Simulation summary

transition-state theory on r²SCAN+rVV10 (no better than guessing on published processes) gives the initial uptake of (2,4-dimethylpentadienyl)(ethylcyclopentadienyl)ruthenium after the inhibitor acetylacetone (enol) (100 Pa; a layer with a one-molecule gap in each cell wherever it stays) on bare Ru(0001) vs. methylated a-SiO₂ as a SiOCH model (2.8 nm⁻² Si-CH₃, 1.4 nm⁻² OH) (partial pressure of the precursor: 10 Pa) (remark: this method missed its lab check on sticking probabilities; first steps on ideal surfaces, not a film's selectivity; one patch of a glass that a learned potential made; the limits are for a further step that takes 1 s or no time; the slab may have a lower form; this approach missed its lab check on selectivity; uptake on Ru(0001) may be too high; uptake on SiOCH may be too low) a lower estimate of log10 of the relative uptake rate, Ru(0001) vs. SiOCH, at T = 150 °C of 11.2 and an orders of magnitude by which uptake on Ru(0001) is faster than on SiOCH at 150 °C, upper limit of 12.7.